Simulation summary

SrSiP (space group R3) by PBEsol => average volume per atom 23 Å³ per atom